ZrNi2Cu in I4/mmm
functional: LDA
formation energy: -0.35 eV per atom

Fe3CoSn8 in P422
functional: BEEF-vdW
remark: not the ground state
formation energy: 0.05 eV per atom

CuAu2NiIn in P3m1
functional: PBEsol
formation energy: 0.14 eV per atom

α-cristobalite-like CO2
functional: TM
formation energy: -0.87 eV per atom